## amorphous SiO2 surface with 4.1 OH groups per nm², band of the O-H stretch of weakly hydrogen-bonded OH bonded to Si (one mode per cell) at the reacting site after the step O-H* + Si2Cl6 → O-Si(SiCl3)Cl2* + HCl (SiCl3 = trichlorosilyl), 1.5 nm² cell
DFT (PBEsol) results
remark: such values missed their lab check in r2SCAN+rVV10; one small patch, and a learned potential made the glass; the product may have lower forms
harmonic normal-mode frequency: 3517 cm-1

## clean Si(001)-2×1, band of the umbrella of GeH3 bonded to Si (one mode per cell) at the reacting site after the step GeH4(g) → GeH3* + H* (at the two atoms of one dimer (bare Si and bare Si)), 2.4 nm² cell
r²SCAN+rVV10 results
remark: the product may have lower forms
harmonic normal-mode frequency: 779 cm-1
vibrational wavenumber in the harmonic approximation with hydrogen exchanged for deuterium: 559 cm-1

## β-Si3N4(0001) with NH2 and NH coverages of 6.0 and 6.0 nm⁻², band of the symmetric N-H stretch of hydrogen-bonded NH2 bonded to N (one mode per cell) at the reacting site after the step N-MoF5* + N2H4 → N-MoF4(NHNH2)* + HF (earlier: MoF6 binds at N-H and loses F as HF; one surface proton had also moved), 1.5 nm² cell
rev-vdW-DF2 results
remark: such values missed their lab check in r2SCAN+rVV10; the product may have lower forms
harmonic normal-mode frequency: 3299 cm-1

## monoclinic hafnium oxide, complex formed by C replacing O and Zr replacing Hf (C_O–Zr_Hf), charge +4, at a 3-fold site of O, C1 symmetry, local vibrational mode: the highest of 3, mainly a stretch of O-C
HSE06 at r²SCAN's lattice results
remark: its lab check passed, but had no case like this
mode frequency (harmonic): 1361 cm-1